Simulation summary

Compound	Symmetry	Functional	Crystal density [g/cc]	Average nearest-neighbour interatomic distance [Å]	Cell length a [Å]	b [Å]	c [Å]	Lattice angle β of the conventional cell [°]
Na2Sc2S3Te	C2	PBEsol	2.834	2.560	11.27	6.834	6.929	127.9